First-principles data

AlN (aluminium nitride) [P63mc, #186], (0001) facet, N atom lying 0.46 Å under the outermost atom on one side of a 19.9 Å wurtzite slab, cut with steps in a 6.21 Å × 6.21 Å cell of angle 60° by r2SCAN (remark: may depend on the slab's thickness) => q_Bader -2.41 e, shortest N-Al interatomic distance 1.799 Å
ZnS [P63mc], (0001) surface, wurtzite structure, 18.8 Å slab, with a stepped cut in a cell of 7.62 × 7.62 Å at 60°, on one of the slab's two faces, for the Zn atom 2.40 Å below the outermost atom by r2SCAN (remark: may depend on the slab's thickness) => q_Bader 0.93 e, shortest Zn-S interatomic distance 2.328 Å
SiC (carborundum) [F-43m, #216], (100) facet, 19.6 Å slab exposing Si on one surface and C on the other, cut between planes 1.09 Å apart, 4.35 × 4.35 Å reconstructed mesh, below the Si-terminated surface, the C atom 1.09 Å deeper than the outermost atom by r2SCAN (remark: may depend on the slab's thickness) => q_Bader -2.72 e, shortest C-Si interatomic distance 1.881 Å
Ni2Al3 [P-3m1, #164], (10-10) facet, D513 structure, 17.3 Å slab, cut between atomic planes 1.16 Å apart, with Al outermost on one side and Ni and Al on the other, reconstructed in a cell of 6.30 × 6.30 Å at 101°, on the side cut with Al outermost, for the outermost Al atom by r2SCAN => q_Bader 1.24 e, shortest Al-Ni interatomic distance 2.29 Å
TiC [Fm-3m], (210) surface, 15.5 Å slab, with a stepped cut in a cell of 4.33 × 9.68 Å, on one of the slab's two faces, for the C atom 0.77 Å below the outermost atom by r2SCAN (remark: may depend on the slab's thickness) => q_Bader -0.80 e, closest C–C separation 1.369 Å